Sc2YAl2N5 in R3m, No. 160
functional: DFT (PBEsol)
volume: 10.6 A^3/atom